Compound & Symmetry & Case & Method & Result \\
\hline
Rh$_{2}$Sb$_{2}$Sr & I4/mmm, no. 139 & Mössbauer hyperfine parameters of 121Sb & DFT-r2SCAN & Sb Mössbauer isomer shift with respect to InSb 1.19 mm/s; Sb quadrupole coupling constant -7.06 mm/s; EFG V$_{zz}$ (Sb) 16.1 ×10²¹ V/m²; EFG asymmetry parameter η at the Sb site 0.00 \\
Au$_{3}$TiZn$_{2}$ & P4/mmm, no. 123 & - & DFT-r2SCAN & total DOS at the Fermi energy calculated with SOC 0.44 per eV per atom \\
nickel trichloride & P312, no. 149 & - & r2SCAN+U+rVV10 & magnetization 0.046 T \\
GdY2As3 & P-3m1 & - & DFT-r2SCAN & E$_{f}$ -1.79 eV atom⁻¹ \\